Q: What does transition-state theory on optB88-vdW//r2SCAN+rVV10 give for the reaction aniline → C6H6N* + H* (by C-H scission) on RuO2 (110), bare (lateral cell area 1.18 nm², under 10 Pa of gas) (remark: r2SCAN+rVV10 missed its lab check on sticking probabilities; its electronic state is in doubt; r2SCAN+rVV10's magnetism here may be an artefact; with estimated vibrations)?
A: The Arrhenius activation energy of the reaction from the adsorbed state at 250 °C is 0.55 eV, the log10(k/s⁻¹) from the adsorbed state at 250 °C is 7.5, the common logarithm of the rate coefficient for the reverse process (per second) at 250 °C is 7.9 and the log₁₀ of the forward reaction rate per surface site (s⁻¹) at 250 °C, back reaction ignored is 4.4.

Q: What does rev-vdW-DF2//r2SCAN+rVV10 give for HfCl4 adsorbed on a full inhibitor layer of butanethiol (bound by BuSH + OH* → C4H9S* + H2O; 4.1 per nm²) on amorphous MoO3 with 4.1 OH per nm² (a model of molybdenum's native oxide) (1.46 nm² cell) (remark: not checked against measurements; includes a rearrangement of the surface; one patch of a glass that a learned potential made)?
A: The energy of molecular adsorption, with negative values meaning bound is -0.40 eV.

Task: estimate the B2GP-PLYP-D3(BJ)//ωB97X-D3(BJ) result for the gas-phase dissociation Hf(MeCp)(NMe2)3 → Hf(NMe2)3 + MeCp (remark: not checked against measurements).
Answer: BDE at 0 K 4.48 eV

Task: estimate the scalar-relativistic ωB97M-V result for an isolated pair of neutral He and La atoms (lowest electronic state found, spin-unrestricted) (remark: unlike r2SCAN's).
Answer: excess of α over β electrons at an interatomic distance of 1.4 Å 1, excess of α over β electrons at an interatomic distance of 1.5 Å 1, excess of α over β electrons at an interatomic distance of 1.6 Å 1, excess of α over β electrons at an interatomic distance of 1.8 Å 1, excess of α over β electrons at an interatomic distance of 2 Å 1 and excess of α over β electrons at an interatomic distance of 2.2 Å 1

Q: What does transition-state theory on r2SCAN-D4//PBE0-D3(BJ) give for the gas-phase reaction Be(NEtMe)2 → Be(NHMe)(NEtMe) + C2H4 (remark: not checked against measurements)?
A: The log10 of the HPL rate constant k∞ in s⁻¹ at 200 °C is -18.0, the log10 of the HPL rate constant k∞ in s⁻¹ at 300 °C is -12.4 and the log10 of the HPL rate constant k∞ in s⁻¹ at 400 °C is -8.5.

Task: estimate the LAK on r2SCAN geometries result for an O atom (bonded to 1 In, 1 Ga and 1 Zn; to 2 In and 1 Ga without the defect; 3.21 Å from the defect) at interstitial H (charge -1; as a hydroxyl; nearest metals Zn at 2.4 Å, Zn at 2.5 Å, Zn at 2.6 Å, In at 3.1 Å and Ga at 3.3 Å) in amorphous InGaZnO4 of low density (5.24 g/cm³) (remark: such values missed their lab check; a learned potential made the glass; metals trap two of the electrons, and in HSE06 such forms are almost never as stable as charge +1; includes a lasting rearrangement of the glass).
Answer: ¹⁷O C_Q 4.59 MHz

Task: estimate the r2SCAN+rVV10 result for the reaction Be (adatom) + Al (top layer) → Be (top layer) + Al (adatom) (incorporation of an adatom) on clean AlN(11-20) surface (surface cell area 1.07 nm²).
Answer: average distance from the Be adatom to its bonded host neighbors 2.35 Å and average Be–substrate bond length for Be incorporated in the top layer 1.82 Å

Q: What does RPBE//r2SCAN+rVV10 give for the reaction BuSH → SBu* + H* (by S-H scission; BuSH = butanethiol) on bare Cu(100) (1.01 nm² cell) (remark: not checked against measurements)?
A: The reaction energy from the separated reactants to the adsorbed products, with the surface annealed is -0.73 eV.